Computed values

## Ru₂Rh₃CoAl₆ (I4/mmm), point defect Co_Rh⁰ (site 1 of 2), 24-atom cell, from the pure elements
PBEsol results
energy of formation: 1.1 eV